Computed values

Crystal & System & Method & Shortest Hf–O bond length [Å] & max. Hf-O bond distance [Å] & Hafnium–chlorine bond distance to the adsorbate [Å] \\
\hline
hydroxylated monoclinic HfO2(-111), with 2.3 terminal OH and 2.3 bridging OH per nm² & surface Hf atom (bonded to 6 O, and to Cl of the adsorbate; 1.8 Å below the adsorbate-free surface's top heavy atom; one of 2 alike) beside intact adsorbed GaCl3, coverage 0.76 per nm² & r2SCAN+rVV10 & 2.03 & 2.27 & 2.77 \\